DFT results

Calculations on wurtzite AlN with Mg on 25% of the cation sites and Zr on 25% of the cation sites, with the dopants filling adjacent basal planes in turn (stress-free, Al24Mg12Zr12N48 cell) with r²SCAN+rVV10 yield an ε_11^S (static, ⊥ c) of 10.21 and a κ_33 (static, fixed strain) of 11.21. With DFT (LDA), we obtain for wurtzite AlN with 25% Sc on the cation sublattice ((0001) film, ε_xx = ε_yy = +2%, single SQS cell (Al₃₆Sc₁₂N₄₈)) (remark: not checked against measurements) an ε_11^S (static, ⊥ c) of 9.68 and a κ_33 (static, fixed strain) of 14.35. With r²SCAN+rVV10, we obtain for wurtzite Al₀.₇₅Sc₀.₂₅N with 8.33% Y on the cation sublattice ((0001) film, ε_xx = ε_yy = +1%, single SQS cell (Al₃₂Sc₁₂Y₄N₄₈)) (remark: not checked against measurements) an ε_11^S (static, ⊥ c) of 9.85 and a κ_33 (static, fixed strain) of 14.00. Calculations on wurtzite AlN with Gd on 8.33% of the cation sites ((0001) film at +2% biaxial strain, one quasi-random Al44Gd4N48 cell) with r²SCAN+rVV10 (remark: not checked against measurements) yield an ε_11^S (static, ⊥ c) of 8.94 and a κ_33 (static, fixed strain) of 10.82. Calculations on wurtzite AlN with Mg on 16.7% of the cation sites and Ta on 8.33% of the cation sites ((0001) film at 0% biaxial strain, one quasi-random Al36Mg8Ta4N48 cell) with DFT (r2SCAN) (remark: not checked against measurements) yield an ε_11^S (static, ⊥ c) of 8.51 and a κ_33 (static, fixed strain) of 10.34. With r²SCAN+rVV10, we obtain for wurtzite GaN with 16.7% Nd on the cation sublattice (stress-free, Ga₄₀Nd₈N₄₈ SQS supercell, one configuration) (remark: not checked against measurements) an ε_11^S (static, ⊥ c) of 11.61 and a κ_33 (static, fixed strain) of 13.30. With DFT-PBEsol, we obtain for (Ca, Ti)-codoped w-AlN with Ca on 16.7% and Ti on 16.7% of cation sites ((0001) film, ε_xx = ε_yy = +3%, single SQS cell (Al₃₂Ca₈Ti₈N₄₈)) (remark: not checked against measurements) an ε_11^S (static, ⊥ c) of 11.53 and a κ_33 (static, fixed strain) of 14.52. With DFT (r2SCAN), we obtain for (Zn, Si)-codoped w-GaN with Zn on 16.7% and Si on 16.7% of cation sites ((0001) film, ε_xx = ε_yy = 0%, single SQS cell (Ga₃₂Zn₈Si₈N₄₈)) (remark: not checked against measurements) an ε_11^S (static, ⊥ c) of 10.02 and a κ_33 (static, fixed strain) of 10.99. With DFT (LDA), we obtain for wurtzite Al₀.₇₅Sc₀.₂₅N with 8.33% Ga on the cation sublattice ((0001) film, ε_xx = ε_yy = -3%, single SQS cell (Al₃₂Sc₁₂Ga₄N₄₈)) (remark: not checked against measurements) an ε_11^S (static, ⊥ c) of 9.30 and a κ_33 (static, fixed strain) of 11.04. With r²SCAN+rVV10, we obtain for wurtzite Al₀.₇₅Sc₀.₂₅N with 4.17% Lu on the cation sublattice (stress-free, Al₃₄Sc₁₂Lu₂N₄₈ SQS supercell, one configuration) an ε_11^S (static, ⊥ c) of 9.25 and a κ_33 (static, fixed strain) of 12.31. Calculations on wurtzite Zn₀.₆₇Mg₀.₃₃O with 8.33% Ca on the cation sublattice (stress-free, Zn₂₈Mg₁₆Ca₄O₄₈ SQS supercell, one configuration) with hybrid DFT (HSE06) (remark: not checked against measurements) yield an ε_11^S (static, ⊥ c) of 7.07 and a κ_33 (static, fixed strain) of 8.30. Calculations on wurtzite Al0.67Sc0.33N with Lu on 8.33% of the cation sites (stress-free, one quasi-random Al28Sc16Lu4N48 cell) with r²SCAN+rVV10 yield an ε_11^S (static, ⊥ c) of 9.80 and a κ_33 (static, fixed strain) of 13.67. With DFT (LDA), we obtain for wurtzite GaN with 8.33% In on the cation sublattice ((0001) film, ε_xx = ε_yy = +1%, single SQS cell (Ga₄₄In₄N₄₈)) (remark: not checked against measurements) an ε_11^S (static, ⊥ c) of 10.33 and a κ_33 (static, fixed strain) of 11.20. With DFT-PBEsol, we obtain for wurtzite AlN with Gd on 33.3% of the cation sites ((0001) film at -2% biaxial strain, one quasi-random Al32Gd16N48 cell) (remark: not checked against measurements) an ε_11^S (static, ⊥ c) of 11.43 and a κ_33 (static, fixed strain) of 13.40. With r²SCAN+rVV10, we obtain for (Zn, Hf)-codoped w-Al₀.₇₅Sc₀.₂₅N with Zn on 4.17% and Hf on 4.17% of cation sites (stress-free, Al₃₂Sc₁₂Hf₂Zn₂N₄₈ SQS supercell, one configuration) an ε_11^S (static, ⊥ c) of 9.42 and a κ_33 (static, fixed strain) of 12.70. Calculations on (Mg, Hf)-codoped w-AlN with Mg on 16.7% and Hf on 16.7% of cation sites ((0001) film, ε_xx = ε_yy = +1%, single SQS cell (Al₃₂Mg₈Hf₈N₄₈)) with DFT (LDA) (remark: not checked against measurements) yield an ε_11^S (static, ⊥ c) of 9.41 and a κ_33 (static, fixed strain) of 13.40.